tin substituting for indium together with added fluorine near the amorphous HfO$_{2}$/amorphous In$_{2}$O$_{3}$ interface, at a depth of 0.3 Å in amorphous In$_{2}$O$_{3}$ from interface 1; r2SCAN (remark: one site in one model; a metastable level in HSE06; the glass itself may hold the carrier; its depth differs with its charge; the same calculation in HSE06 missed its lab check); +1/0 CTL referenced to the VBM of amorphous In$_{2}$O$_{3}$ 0.19 eV
vitreous As$_{2}$Se$_{3}$, one H2O molecule, at the bottleneck of one simulation cell, centered 2.18 Å from the nearest atom of the unperturbed glass, shortest guest–host contact H···Se 2.22 Å; PBE0-D3(BJ) on r2SCAN+rVV10 geometries (remark: not checked against measurements; a learned potential made the glass; a lower path may be missing); permeation energy barrier ΔE$_{perm}$ (top of the easiest pathway through the glass, with the free gas as zero) 0.20 eV; E$_{a}$ for diffusion (highest transition state on the easiest route through the glass vs. the most stable site) 0.76 eV
bare β-Ga2O3(010), surface Ga atom (bonded to 3 O, and to N of the adsorbate; level with the adsorbate-free surface's top heavy atom; Ga-O 1.82 to 1.95 Å, Ga-adsorbate N 2.01 Å) beside reacted SiMe2(NMe2)2 (split into C4H12NSi (on Ga and O) and C2H6N (on Ga)), coverage 0.73 per nm²; r2SCAN ΔSCF on r2SCAN+rVV10 geometries (remark: its lab check passed, but had no case like this; the surface is metastable, as it has a lower form; its calibration, in a metal, may not carry over; other products may be lower); binding energy E$_{b}$ of the gallium 2p3/2 level with respect to the vacuum level of the surface without adsorbates (calibrated to one measured line) 1123.77 eV
SiO2 (P42/mnm), rutile-type structure, in tension along [001], other stresses relaxed; RPBE (remark: the same calculation in r2SCAN missed its lab check; in r2SCAN an instability sets in before the peak); ideal strength in tension (first peak of the true stress vs. strain curve) 54.8 GPa
gaseous SiMe2(NHSiMe3), name: dimethyl(trimethylsilylamido)silicon; binary-encounter-Bethe (BEB) theory on G0W0 levels//ωB97X-D3(BJ) (remark: this method missed its lab check); total electron ionization (EI) cross-section maximum 25.9 Å²
a-InGaZnO (In:Ga:Zn = 3:1:2), O atom (bonded to 4 In; 3.38 Å from the defect) at an O vacancy with one H 2.0 Å away (charge -1; as H on metal; the missing O was bonded to 3 In; the metals nearest to the vacant site are In at 1.7 Å, In at 1.7 Å, In at 2.2 Å, Ga at 3.6 Å and Ga at 3.6 Å); r2SCAN (remark: such values missed their lab check; a learned potential made the glass; metals trap two of the electrons, and in HSE06 such forms are almost never as stable as charge +1); ¹⁷O quadrupolar coupling constant C_Q 3.28 MHz; η$_{Q}$ 0.52
Mn substituting for Ni at the coincidence interface of NiAl(110) with bcc Ta(110), one solute atom per 0.70 nm², matched at 2:3 surface cells, rotated by 0°, Ta strained by 0.1% and 0.1%; r2SCAN (remark: this method missed its lab check; an idealized interface, with no sites tried inside the Ta; the conductor would break within itself first); Rice-Wang change in work of separation per solute atom, solute on the NiAl fracture surface (negative if embrittling) -0.16 eV; solute effect on work of separation, ΔW$_{sep}$ per unit area, solute on the NiAl cleavage surface -0.04 J m-2
reaction AlH3(N(CH3)3)(g) + 1/2 [NiCl2]2(g) → NiAl(s) + N(CH3)3(g) + 1/2 H2(g) + 2 HCl(g); RPBE//rev-vdW-DF2 (remark: this method missed its lab check, putting depositions too far uphill); electronic reaction energy ΔE$_{r}$ -2.11 eV; Gibbs reaction energy at 200 °C, all gases at 1 bar each -3.18 eV; Gibbs reaction energy at 300 °C, all gases at 1 bar each -3.39 eV; Gibbs reaction energy at 400 °C, all gases at 1 bar each -3.60 eV
diamond cubic Si (Fd$\bar{3}$m, #227), Pt–Te defect pair (PtSi–TeSi), charge +1, spin 1/2, about Cs symmetry, nucleus: Si with 4 Si at 2.34 to 2.36 Å, 5.92 Å from the atom with the most spin; r2SCAN on HSE06 geometries (remark: rough, as it's sensitive to the k-mesh; the isotropic part lacks core polarization); isotropic part of the ²⁹Si hyperfine tensor -11.5 MHz; axial spin-dipolar term b of the ²⁹Si A-tensor (A∥ = a$_{iso}$ + 2b) -2.38 MHz
wurtzite AlN, Ge–Hf defect pair (GeAl–HfAl), ground-state configuration in each charge state; HSE06 (remark: not checked against measurements); Fermi level above E$_{V}$ at which the stable charge state changes between 0 and -1, for a hydrostatic volume change of -1.5% 4.738 eV; Fermi level above E$_{V}$ at which the stable charge state changes between 0 and -1, for a hydrostatic volume change of +1.5% 4.698 eV; (0/-1) charge transition level above the VBM at -2% biaxial strain in the (001) plane 4.974 eV; (0/-1) charge transition level above the VBM at +2% biaxial strain in the (001) plane 4.444 eV; defect level E(0/-1) − E$_{v}$ in the most stable orientation, uniaxially stressed along [100] to -1% strain 4.775 eV; defect level E(0/-1) − E$_{v}$ in the most stable orientation, uniaxially stressed along [100] to +1% strain 4.680 eV
c-In$_{2}$O$_{3}$, O–O defect pair ($\mathrm{O_{i}}$–$\mathrm{O_{i}}$), charge -2, C1 symmetry, local vibrational mode: the 3rd highest of 5; r2SCAN; fraction of the mode's kinetic energy on an O atom 2.55 Å from the defect O (larger fraction of 2 such atoms) 0.32; E$_{kin}$(atom)/E$_{kin}$(mode) for O at 2.55 Å from the defect O (smaller ratio of 2 such atoms) 0.16; mode localization (kinetic energy fraction) on the defect's O atom closest to In 0.16; modal KE fraction (O neighbor, 2.54 Å from defect O) 0.09; fractional contribution to the mode kinetic energy from an O atom in the neighbourhood of the defect 0.06; modal KE fraction (O neighbor, 2.63 Å from defect O) 0.04
InP (F$\bar{4}$3m, #216), ordered alloy with Al on 1 of 8 In sites, cell formula In$_{7}$AlP$_{8}$, SG F$\bar{4}$3m, charge 0, shear plane (111), shear direction [11$\bar{2}$], other σ$_{ij}$ = 0; r2SCAN (remark: on a k-mesh that may miss the band edges); theoretical E$_{LUMO}$ − E$_{HOMO}$ (shear strain = 38.5%, zero if carrier-doped by the guest) 0.00 eV; theoretical E$_{LUMO}$ − E$_{HOMO}$ (shear strain = 42%, zero if carrier-doped by the guest) 0.00 eV; theoretical E$_{LUMO}$ − E$_{HOMO}$ (shear strain = 45.5%, zero if carrier-doped by the guest) 0.00 eV
extra O atom at an interstitial site near the amorphous HfO$_{2}$/amorphous Al$_{2}$O$_{3}$ interface, layer: amorphous Al$_{2}$O$_{3}$, distance from interface 1: 5.5 Å, bonded atoms: 1 Al + 1 O (charge +1), 3 Al (charge -2); HSE06 (remark: one site in one model; this method missed its lab check); U_eff = E(q+1) + E(q−1) − 2E(q) at q = 0 0.71 eV
extra Rh atom in densified amorphous SiO$_{2}$, in charge state 0, mean value across supercells; r2SCAN (remark: not checked against measurements; the glass is a bond-switching model); migration energy barrier to a distance of 10 Å, referenced to the lowest site 1.09 eV
wurtzite ZnS with 25% Ca on the cation sublattice, zero stress, one Zn$_{36}$Ca$_{12}$S$_{48}$ SQS supercell, best unconstrained minimum-energy path found for switching 48 f.u.; r2SCAN+rVV10 (remark: not checked against measurements); ferroelectric switching energy barrier 60.0 meV per formula unit
wurtzite GaN, Be–Mn defect pair (BeGa–MnGa), charge +1, spin 1, about Cs symmetry, nucleus: N with 1 Mn at 1.83 Å and 3 Ga at 2.02 to 2.04 Å, 1.83 Å from the atom with the most spin, mean of 2 alike; HSE06; nitrogen-14 hyperfine interaction tensor eigenvalue closest to zero -0.20 MHz; intermediate-magnitude principal value of the ¹⁴N hyperfine tensor -1.68 MHz; principal ¹⁴N hyperfine coupling constant of largest magnitude -8.10 MHz; core-polarization contribution to the ¹⁴N isotropic hyperfine coupling constant 2.05 MHz
c-BAs, Cu substituting for B, net magnetization 1 μB (q = -1), 0 μB (q = -2); HISS (remark: such barriers missed their lab check, and real ones can be far lower); Marcus barrier for electron capture in charge state -1 1.61 eV; Marcus barrier for hole capture in charge state -2 1.95 eV
ScAl$_{3}$ (Pm$\bar{3}$m, #221), randomly placed Rh atoms on Al sites, c = 2.9/100 per lattice site, or 4% relative to Al sites only; PBEsol; minimum interatomic distance r$_{min}$ for Rh-Rh pairs 3.00 Å; minimum interatomic distance r$_{min}$ for Rh-Sc pairs 2.83 Å; minimum interatomic distance r$_{min}$ for Rh-Al pairs 2.68 Å; minimum interatomic distance r$_{min}$ for Sc-Sc pairs 3.98 Å; minimum interatomic distance r$_{min}$ for Sc-Al pairs 2.78 Å; minimum interatomic distance r$_{min}$ for Al-Al pairs 2.69 Å
Al$_{3}$Ta (I4/mmm, #139), D0₂₂ lattice strained normal to the (110) plane, in-plane lattice parameters held fixed; r2SCAN; bond distance r_Ta–Al (bond with the largest elongation, ε$_{tensile}$ = 15%) 3.117 Å; bond distance r_Ta–Al (bond with the largest elongation, ε$_{tensile}$ = 18%) 3.198 Å; bond distance r_Ta–Al (bond with the largest elongation, ε$_{tensile}$ = 21%) 3.279 Å; bond distance r_Ta–Al (bond with the largest elongation, ε$_{tensile}$ = 24%) 3.361 Å; bond distance r_Ta–Al (bond with the largest elongation, ε$_{tensile}$ = 27%) 3.442 Å
vitreous SrTiO$_{3}$, reaction Ti-O + H2 → Ti-H + H-O of one molecule with one Ti-O bond, at one 1.8 Å bond picked as typical, with the attacked Ti bonded to 4 O, and the leaving O to 1 Ti and 4 Sr at angles of 83°, 86°, 106° and 120° to the bond; PBE0-D3(BJ) on r2SCAN+rVV10 geometries (remark: a learned potential made the glass); theoretical HOMO–LUMO gap at Γ of the initial molecule-free cell 5.50 eV; theoretical Γ-point band gap of the supercell in the pre-reaction complex 5.49 eV
the gas-phase dissociative ionization e⁻ + MoO2Cl2(OH2) → MoO2Cl2⁺ + H2O + 2 e⁻; CCSD(T)//ωB97X-D3(BJ) (remark: not checked against measurements; some of this molecule's thresholds have a large triples correction); minimum energy thermochemically required for the reaction at 0 K 12.17 eV
monoclinic (P21/c) HfO2 with La on 12.5% of the cation sites, Si on 6.25% of the cation sites and compensating vacancies on 3.12% of the O sites, stress-free, one quasi-random Hf26La4Si2O62 cell; PBEsol (remark: a more distorted form of the stress-free monoclinic phase is lower); tr(ε^S)/3 (static, relative) 18.5; minimum principal static dielectric constant (clamped, constant strain) 16.5; intermediate principal static dielectric constant (strain-clamped) 18.2; maximum principal value of the clamped static dielectric tensor (constant strain) 20.7
the reaction Ti(N(CH3)2)3(Cp)* → Ti(N(CH3)2)3* + (Cp)* on Si-terminated C49-TiSi2(021) (axes a < c < b); rev-vdW-DF2 (remark: this method puts whole depositions too far uphill); reaction energy relative to isolated adsorbed species, without coadsorbate interactions -0.65 eV
short-circuited Mo(110)/Hf$_{0.5}$Zr$_{0.5}$O$_{2}$(001)/Mo(110) capacitor with a polar Pca2_1 film, 8 cation planes thick, ordered alloy, bcc Mo strained to fit the film, abrupt single-domain model, polarization counted from cubic fluorite, with Ru in place of the metal of the electrode's first plane at its top interface, polarized toward the top interface, planes counted from the interface that the polarization points away from; r2SCAN+rVV10 (remark: not checked against measurements; an electrode reconstructed); average cation Bader charge in cation layer 7 2.67 e; average cation Bader charge in cation layer 8 2.41 e